Simulation summary

[MACE-MPA-0 (machine-learned potential)] NiCoIrSi6 (Imm2) (remark: without LO-TO splitting): top zone-centre optical mode = 382 cm-1
[EAM (force field)] MoTi3 (Imma) (remark: doubtful: it relaxed to a cell whose proportions differ from the given one's by over 8%): Debye temperature from elastic constants = 388.4 K [measured: Ti0.75Mo0.25 (alloy, bcc (β), Im-3m): Debye temperature 320 K (calorimetric, low-temperature specific heat)]
[HSE06+D3(BJ)] C4Br6 (C2/m): average volume per atom = 30.0 Å3/atom
[DFT-r2SCAN] Sn6SSeTe4 (P-3m1), at the lattice parameters of Ge6SSeTe4: average nearest-neighbor distance ⟨d_NN⟩ = 2.882 Å, average of the 6 shortest interatomic distances from the Sn site = 2.913 Å